Cs2Mo3O9(TeO3) in P63
functional: r2SCAN
electron band mass: 3.40 m_e

LiScBr4 in P2/m
functional: r²SCAN+rVV10
electron band mass: 1.60 m_e

C7H7FN2S in P21/c
functional: r²SCAN+rVV10
electron band mass: 4.40 m_e

TlBiSeS in R3m
functional: r²SCAN+rVV10
electron band mass: 0.17 m_e